Simulation summary

Task: estimate the r2SCAN+D4+SOC result for S substituting for Te in CuAlSeTe [Cc] (1 in 10) (remark: doubtful: it includes the strain energy of another functional's geometry).
Answer: energy of substitution -1.05 eV

Q: What does DFT-PBEsol give for BiO14Sb7 [P1]?
A: The lowest photon energy hν with α ≥ 10 μm⁻¹ is 2.920 eV, the R(589 nm) is 20.68 %, the refractive index at 589 nm is 2.668, the optical extinction coefficient at a wavelength of 589 nm is 0.000, the refractive index at 193 nm is 2.141 and the optical extinction coefficient at a wavelength of 193 nm is 1.580.